{"formula": "Li6SbPTe8", "sg": "Amm2, no. 38", "xc": "r²SCAN", "density [g cm⁻³]": 4.275, "mean NN distance [Å]": 2.701, "unit-cell edge length a [Å]": 11.28, "cell parameter along the b axis [Å]": 12.09, "unit-cell parameter c [Å]": 6.925, "mean radius of the first coordination shell around the lithium site [Å]": 3.713}
{"formula": "WNb2CN2", "sg": "I4mm, no. 107", "xc": "r²SCAN", "density [g cm⁻³]": 10.41, "mean NN distance [Å]": 2.121, "unit-cell edge length a [Å]": 3.101, "unit-cell parameter c [Å]": 13.59, "average nearest-neighbor distance at the 6-coordinate W site [Å]": 2.257}